{"compound": "TaRh₂", "space_group": "Immm", "system": "using the TaPd₂ cell parameters", "method": "r2SCAN meta-GGA", "bulk modulus B0 [GPa]": 219}